First-principles data

Within SOGGA, the (11-20) face of hexagonal iridium monoboride (IrB) (space group #187) (film 10.6 angstroms in thickness) is found to have an average DOS within approximately ±0.2 eV of the Fermi level of 0.466 states/eV per atom.